Computed values

At the HSE06 hybrid DFT level, TaZn3 (P6_3/mmc, no. 194) (remark: doubtful: it includes the strain energy of another functional's geometry) shows a formation energy of -0.01 eV per atom.
At the r2SCAN meta-GGA level, Al2AsSb (R-3m, no. 166) shows a formation energy of -0.10 eV per atom.
At the optB88-vdW level, Zr6ZnBiSb (P-6, no. 174) (remark: doubtful: it includes the strain energy of another functional's geometry) shows a formation energy of -0.40 eV per atom.
According to r²SCAN+D3(BJ), Ga2Al3As5 (Cm, no. 8) has a formation energy of -0.54 eV per atom.
At the HSE06 hybrid DFT level, LaY3Au4Ge4 (C2/m, no. 12) (remark: doubtful: it includes the strain energy of another functional's geometry) shows a formation energy of -0.91 eV per atom.
At the r²SCAN+SOC level, Mg5La4Y (P4/mmm, no. 123) (remark: doubtful: it includes the strain energy of another functional's geometry) shows a formation energy of -0.12 eV per atom.
According to r2SCAN meta-GGA, Mg10Ag12CdPb (C2/m, no. 12) has a formation energy of -0.17 eV per atom.
At the SevenNet-0 (machine-learned potential) level, Mo4WAl (C2/m, no. 12) shows a formation energy of -0.08 eV per atom.
According to HSE06 hybrid DFT, La4PS3 (I4/mmm, no. 139) has a formation energy of -2.26 eV per atom.
At the HSE06 hybrid DFT level, HfZrB4 (P6/mmm, no. 191) (remark: doubtful: it includes the strain energy of another functional's geometry) shows a formation energy of -1.10 eV per atom.
At the r²SCAN+SOC level, Nb3WMo2 (Imma, no. 74) (remark: doubtful: it includes the strain energy of another functional's geometry) shows a formation energy of -0.10 eV per atom.
At the HSE06 hybrid DFT level, InGa2B2Sb5 (R3m) (remark: doubtful: it includes the strain energy of another functional's geometry) shows a formation energy of 0.21 eV per atom.
According to r2SCAN meta-GGA, Zr2Nb3MoN6 (Amm2, no. 38) has a formation energy of -1.31 eV per atom.
At the WC level, ScIn2AlN4 (R3m, no. 160) (remark: doubtful: it includes the strain energy of another functional's geometry) shows a formation energy of -0.88 eV per atom.
At the r2SCAN meta-GGA level, CaIr2Zn4 (I4/mmm, no. 139) shows a formation energy of -0.33 eV per atom.
According to GGA-PBEsol, CuGaGe3 (P3_121, no. 152) has a formation energy of 0.10 eV per atom.